DFT results

formula, case, functional, remark, initial-state ΔBE(Ga 1s) vs. the Ga mean in the defect-free film [eV], initial-state chemical shift of the Ga 1s XPS binding energy from the same atom's defect-free value [eV]
amorphous InGaZnO4, "Ga atom (with a share of the trapped electrons; neighbours O at 1.90, 1.90 and 1.91 Å; nearest metal Zn at 2.49 Å; 1.42 Å from the defect) at an O vacancy (charge 0; the missing O was bonded to 2 Ga and 2 Zn; nearest metals Ga at 1.4 Å, Zn at 1.6 Å, Zn at 2.3 Å, Ga at 2.4 Å and Zn at 3.5 Å)", DFT (r2SCAN), not checked against measurements; a learned potential made the glass; with the core hole its sign may differ, 0.08, -0.06